Simulation summary

Task: estimate the r2SCAN ΔSCF on r2SCAN+rVV10 geometries result for a surface Hf atom (bonded to 3 O and 3 F, and to F of the adsorbate; 2.7 Å below the adsorbate-free surface's top heavy atom) beside intact adsorbed XeF2 on amorphous HfO2 with 6.7 F per nm² (coverage 0.84 per nm²) (remark: its lab check passed, but had no case like this; one small patch, and a learned potential made the glass; the surface is metastable, as it has a lower form; its calibration, in a metal, may not carry over; at best metastable, as a reacted form is lower; less sure for a transition metal in a compound).
Answer: Hf 4f7/2 binding energy (referenced to the vacuum level of the adsorbate-free surface, calibrated to one measured line) 22.72 eV